Simulation summary

According to r2SCAN ΔSCF on r2SCAN+rVV10 geometries, an In atom (in C2H6In; bonded to 2 C, and to 2 O of the surface) of the adsorbed product of the step O-H* + InMe3 → O-InMe2* + CH4 on α-quartz-type SiO2(10-10) with a vicinal silanol density of 7.6 per nm² (surface concentration Γ = 0.76 nm⁻²) (remark: not checked against measurements; the product may have lower forms) has a ΔBE(In 3d5/2) vs. In bonded to 3 C in InMe3(g) of 0.11 eV, an In 3d5/2 initial-state shift vs. In bonded to 3 C in gas-phase InMe3 of 0.76 eV and an In 3d5/2 final-state shift ΔEfs, referenced to In bonded to 3 C in the free TMIn molecule of -0.65 eV.
According to PBEsol on HSE06 geometries, Os_Si in β-Si3N4 in P6_3/m (charge state +1, total spin 1/2, point group approx. Cs) has a N↑ − N↓ summed over all N atoms of 0.44 electrons, a N↑ − N↓ summed over all Os atoms of 0.51 electrons and a N↑ − N↓ summed over all Si atoms of 0.05 electrons.
According to RPBE on r2SCAN geometries, K_Nb in Nb2N in P-31m (rich limits from the elemental reference phases or the onset of spontaneous vacancy formation, neglecting secondary compound phases) (remark: not checked against measurements) has a dissolution energy of K from bulk K (Nb-rich) of 5.44 eV and a dissolution energy of K from bulk K (N-rich) of 4.22 eV.
At the PBEsol ΔSCF on r2SCAN geometries level, the (Be_Ga + Ca_Ga) complex in monoclinic Ga2O3 (charge 0, on the Ga site with 4 O at 1.84 to 1.87 Å and the Ga site with 6 O at 1.94 to 2.08 Å, atom: O with 1 O at 1.51 Å, 1 Be at 1.72 Å, 1 Ga at 2.16 Å and 1 Ca at 2.40 Å, 1.7 Å from the defect) (remark: such values missed their lab check; less sure, as charge may have moved towards the hole) shows an O 1s core-level shift relative to the same site in the perfect crystal of 1.76 eV and an O 1s core-level shift with respect to the site-averaged pristine bulk value of 1.55 eV.
According to HSE, N on O's site near the interface of SiO2 on Si(001) (0.5 Å into the amorphous SiO2 from interface 2, at a site bonded to 2 Si) (remark: one site in one model; this method missed its lab check) has an isotropic 14N hyperfine parameter at the most spin-polarized atom in charge state 0 of 12.6 MHz.
According to HSE06//r2SCAN+rVV10, an isolated V adatom on H-terminated 4H-SiC(0001) (one H per topmost Si) (remark: the same calculation in r2SCAN+rVV10 missed its lab check on barriers) has an Ea for hopping along the fast-diffusion direction of 0.115 eV.
At the r2SCAN+rVV10 level, the reaction Nb-O + HCl → Nb-Cl + H-O of one molecule with one Nb-O bond in amorphous Nb2O5 network (before the molecule approaches to attack Nb with 5 O neighbours, at one 2.09 Å bond chosen for a low-lying transition state, the departing O joined to 2 Nb at 127° to the bond) (remark: a learned potential made the glass) shows a Bader charge on the attacked Nb atom of 2.84 e and a QTAIM charge of the leaving O atom of -1.09 e.
According to rev-vdW-DF2//r2SCAN+rVV10, the ligand transfer F* + HBr → Br* + HF, which hands Br to a top In atom (originally bonded to 3 O and 3 F) on fluorinated bixbyite In2O3(111), with 3.4 F per nm² (1.78 nm² cell) (remark: r2SCAN+rVV10 missed its lab check on barriers; a barrierless path may exist) has a transition-state energy relative to the separated reactants of 0.23 eV and a reverse barrier from the adsorbed products of 1.25 eV.
According to RPBE//rev-vdW-DF2, splitting of W(C2H4)Br* into co-products WBr* and C2H4* on the (110) face of tungsten has a reaction barrier measured from the adsorbed reactant of 1.37 eV.
At the RPBE on r2SCAN+rVV10 geometries level, a shorted capacitor of polar (Pca21) Hf0.5Zr0.5O2 (111) between Ir(111) electrodes (6 cation planes thick, ordered alloy, fcc Ir strained to fit the film, abrupt single-domain model, polarization counted from cubic fluorite, with 1/2 N added for each outermost cation at its top interface, polarized away from the top interface) (remark: the same calculation in HSE06 missed its lab check) shows a φBn at the interface where P points from the electrode into the film of 2.54 eV, an electron barrier Φe at the interface with positive bound polarization charge of 2.08 eV, a depth of the valence-band maximum below the electrode Fermi level (P away from the interface) of 1.58 eV and a hole Schottky barrier height with polarization pointing toward the interface of 2.04 eV.
At the DD-r2SCAN level, the (Se_Si + Sn_Si) complex in Si (μ_tot(q = +2) = 0 μB, μ_tot(q = +1) = 1 μB) (remark: such barriers missed their lab check, and real ones can be far lower) shows a classical thermal barrier for hole capture from the 1D configuration-coordinate model, starting charge state +1 of 1.38 eV and an Eb (Marcus), hole capture, q = +1 of 1.59 eV.
According to optB88-vdW//rev-vdW-DF2, dissociation of adsorbed CH2CCHCC into CHCCHCC* and H* on Al-terminated NiAl(100) (remark: not checked against measurements) has a reaction energy with each species adsorbed separately of -0.39 eV.
At the HSE06 + transition-state theory with a kT/h prefactor level, a Si dangling bond (backed by two Si and one Ge, a model of the Pb1 centre) near the interface of SiO2 on Si0.5Ge0.5(001) strained to Si (1.0 Å into the Si0.5Ge0.5 from interface 1, total charge -1, reaction: Si-H → bare Si + H in a nearby bond) (remark: one path at one site in one model; the bonds that change differ from those named; this method missed its lab check) shows a zero-point-corrected log10 of the reverse reaction rate in s⁻¹ at 125 °C of 10.3 and a zero-point-corrected log10 of the reverse reaction rate in s⁻¹ at 400 °C of 11.6.
At the rev-vdW-DF2//r2SCAN+rVV10 level, the reaction O(surface) + 2 HF(g) → 2 F(surface) + H2O(g) on rearranged fluorinated hex-La2O3(0001) with F, F-substituted at 2.5 O per nm² (2 F per O) (surface area of 1.20 nm² per cell) (remark: not checked against measurements; a rebuilt layer, which a real surface needn't reach) shows a coverage-averaged reaction energy, 0 → this coverage of -2.05 eV and a mean energy change of the reaction on going from 1.7 nm⁻² to this coverage of -2.41 eV.
At the LAK on r2SCAN geometries level, an O atom (bonded to 1 In and 3 Ga at 1.91 to 2.13 Å) in In-Ga-Zn oxide (amorphous, 3:2:1 metal atomic ratio) (undefected host, quenched structure no. 7) (remark: such values missed their lab check; a learned potential made the glass) shows a C_Q(¹⁷O) of 1.41 MHz.
At the r2SCAN+rVV10 level, magnesium-doped Hf0.5Zr0.5O2 in the polar Pca2_1 phase, Mg on 6.25% of cation sites with compensating V_O on 3.12% of O sites ((001) film, 0% biaxial strain, Hf15Zr15Mg2O62 SQS cell, homogeneous polarization switching with polar and spacer layers interchanged) (remark: not checked against measurements) shows a polarization switching barrier of 52.1 meV per formula unit, an energy of the switched state relative to the initial state, with the dopant sites unchanged of 39.9 meV per formula unit and a half the switched polarization along c of 45.0 μC/cm2.
At the rev-vdW-DF2 level, the reaction MoH2Cp2* → MoH2(cyclo[CCHCHCHCH])(Cp)* + H* on Mo(110) precovered with 11.4 O per nm² (in-plane cell area 1.75 nm²) (remark: this method missed its lab check on clean surfaces' barriers; the layer has a lower arrangement that the search missed; the barrier may be far too high, as the path may not begin at the reactant's lowest pose) shows a transition-state energy referenced to the vapour-phase reactant of -1.34 eV.
According to r2SCAN molecular dynamics, the recoil ejection of AlF from the surface of fluorinated α-Al2O3(0001), with 15.3 bridging F per nm², then modified (O replaced by 2 F: 0.7 per nm²) (outward normal kick, whole AlF moiety with shared ligands, anchored by 2 Al-O, 3 Al-F and 1 F-Al bonds, Al 3.50 Å below the highest atom, 1.37 nm² cell, 0 K) (remark: not checked against measurements; may be off, as the trajectory didn't conserve energy well; it passes close to another atom; the threshold for a recoil of one of its atoms alone could be quite different) has a threshold kick energy for the Al to escape as Al2F6 of 13.6 eV.
At the HSE06 ΔSCF on r2SCAN+rVV10 geometries level, a Cl atom (in CH3AlCl; bonded to Al; accepting an H bond from O) of the adsorbed product of the step O-H* + AlMe2Cl → O-AlMeCl* + CH4 on a-Ta2O5 functionalized with OH at 4.7 groups/nm² (surface concentration Γ = 0.79 nm⁻²) (remark: not checked against measurements; one small patch, and a learned potential made the glass; the surface is metastable, as it has a lower form; the product may have lower forms) shows a Cl 2p3/2 core-level shift vs. gas-phase dimethylaluminum chloride (Cl bonded to Al) of -2.26 eV.
According to r²SCAN, an In atom (bonded to 4 O; to 5 O without the defect; 2.17 Å from the defect) at an O vacancy (charge +2; the missing O was bonded to 1 In and 2 Zn; nearest metals Zn at 2.0 Å, Zn at 2.1 Å, In at 2.2 Å, Zn at 3.4 Å and Zn at 3.6 Å) in amorphous InZnO_x (In/Zn = 1/1) (remark: such values missed their lab check, which had only other elements; a learned potential made the glass) has a C_Q(¹¹⁵In) of 293 MHz and an asymmetry parameter η of the electric field gradient tensor of 0.68.
According to r2SCAN ΔSCF on r2SCAN+rVV10 geometries, a surface Rh atom (bonded to H and 9 Rh; level with the adsorbate-free surface's top heavy atom; one of 2 alike) beside the adsorbed product of the step NH3 → NH2* + H* (NH3 dissociates at a bond to H) on bare Rh(111) slab (surface concentration Γ = 1.01 nm⁻²) (remark: the product may have lower forms) has an EB(Rh 3d5/2) (EF = 0, calibrated to one experimental line) of 306.77 eV, a rhodium 3d5/2 core-electron binding energy shift (ΔCEBE) from the same level in the substrate of -0.45 eV, an initial-state component of the Rh 3d5/2 binding energy shift with respect to the substrate line of -0.49 eV and a Rh 3d5/2 core-level shift from the substrate line (final-state part only) of 0.04 eV.
According to HSE, the (Nb_Hf + V_O) complex in monoclinic HfO2 (charge 0, spin 1/2, on the O site with 4 Hf at a mean 2.20 Å, about C1 symmetry, nucleus: Hf with 7 O at 2.04 to 2.24 Å, 3.4 Å from the atom with the most spin) has a spin density integrated over the atom's Voronoi cell of 0.005 electrons and an integrated d spin density inside the atomic PAW sphere of 0.004 electrons.
At the binary-encounter-Bethe (BEB) theory on G0W0 levels//ωB97X-D3(BJ) level, gaseous BH(NHMe)2 (name: bis(methylamino)borane) (remark: not checked against measurements) shows a peak position of the electron-impact ionization cross section of 74 eV.
At the GGA-PBEsol level, NbC in Fm-3m (tensile axis ∥ [100], all other σij = 0) (remark: the same calculation in r2SCAN missed its lab check; in r2SCAN an instability sets in before the peak) shows an ideal tensile strength σ_ideal at the first Cauchy stress maximum of 43.1 GPa.
According to DD-PBE0 on HSE06 geometries, the (C_N + Li_Al) complex in AlN (charge -2, spin 1/2, about C3v symmetry, nucleus: Al with 1 C at 1.89 Å and 3 N at 1.89 to 1.94 Å, 1.89 Å from the atom with the most spin, mean of 3 alike) has a ²⁷Al nuclear quadrupole coupling constant (NQCC) of -10.2 MHz and a spin density integrated over the atom's Voronoi cell of 0.013 electrons.
According to HSE, the (Cl_O + N_O) complex in monoclinic ZrO2 in P2_1/c (charge -1, spin 1/2, on the O site with 4 Zr at a mean 2.21 Å and the O site with 3 Zr at a mean 2.09 Å, about C1 symmetry, nucleus: O with 4 Zr at 2.15 to 2.28 Å, 3.75 Å from the atom with the most spin) has an isotropic ¹⁷O hyperfine constant A_iso of -0.68 MHz, an axial component of the ¹⁷O hyperfine tensor, (A∥ − A_iso)/2 of -2.41 MHz, a spin density integrated over the atom's Voronoi cell of 0.023 electrons and a p contribution to the site's PAW-sphere spin magnetisation of 0.008 electrons.
According to transition-state theory on r2SCAN+rVV10, a single In adatom on uncoated ZrN(100) (remark: this method missed its lab check on barriers; the program warned about an electronic state) has a hopping rate per path in the easiest direction at 25 °C of 14 s⁻¹, a hopping rate per path in the easiest direction at 100 °C of 2500 s⁻¹, a hopping rate per path in the easiest direction at 250 °C of 920000 s⁻¹ and a hopping rate per path in the easiest direction at 400 °C of 2.4e+07 s⁻¹.
According to optB88-vdW//rev-vdW-DF2, Ir(CH2CHCH2)(CO)3 adsorbed on Ir(111) precovered with 5.6 CO per nm² (1.61 nm² cell) (remark: the same calculation in rev-vdW-DF2 missed its lab check on clean surfaces; a bond is so stretched that an adsorbate may be little more than its pieces; a ligand is bound by another atom than usual; an adsorbed state may be short-lived) has an adsorption energy (negative values indicate binding) of -3.17 eV.
At the rev-vdW-DF2 level, S_Ti defect at a depth of 4.5 Å in Si-terminated C49-TiSi2(021) (axes a < c < b, S shifts off its nominal site) (remark: this method missed its lab check on pure metals; the real surface would probably be partly covered by its own adatoms; metastable, as a structure with a displaced host atom lies lower) shows an incorporation energy of S in place of Ti (vs. gaseous H2S less H2 for S, crystalline Ti for the removed atom) of 3.70 eV.
According to harmonic transition-state theory on r2SCAN+rVV10//rev-vdW-DF2, the reaction Al(CH3CH(CH2)CH3)3* + NiCl2* → Al(CH3CH(CH2)CH3)3Cl* + NiCl* on Al-terminated Ni2Al3(10-11) (remark: the same calculation in rev-vdW-DF2 missed its lab check on barriers; the barrier may be far too high, as the path may not begin at the reactant's lowest pose; only an estimate, as no saddle converged) has a log10 of the forward rate constant in site⁻¹ s⁻¹ at 200 °C and unit coverages of 5.3, a log10 of the forward rate constant in site⁻¹ s⁻¹ at 300 °C and unit coverages of 6.5, a log10 of the forward rate constant in site⁻¹ s⁻¹ at 400 °C and unit coverages of 7.4 and a log10 of the reverse rate constant in s⁻¹ at 300 °C, per site at unit coverages of 7.4.
According to r²SCAN, an O atom (bonded to 3 Ga; 3.93 Å from the defect) at an O vacancy (charge 0; the missing O was bonded to 1 In and 2 Ga; nearest metals Ga at 1.5 Å, In at 1.9 Å, Ga at 2.4 Å, In at 3.2 Å and Ga at 3.6 Å) in amorphous InGaO_x (In/Ga = 1/2) (remark: such values missed their lab check; a learned potential made the glass) has a C_Q(¹⁷O) of 5.62 MHz and an asymmetry parameter η of the electric field gradient tensor of 0.19.
According to B3LYP-D4/C-PCM, the intermediate in the aqueous cleavage of the Si-H bond of Si-H at a corner of a ten-atom cage cut from silicon and capped with H, as on a (111) face (a cluster model of silicon) by water (helped by H3PO4) (3 further explicit waters, etchant at 1 mol/L, associative path; at this point: adduct) has a Si–H_LG distance (LG: leaving group) of 1.587 Å, a Si–O distance to the incoming group of 1.783 Å and a ∠(new ligand–central atom–leaving group) of 82 deg.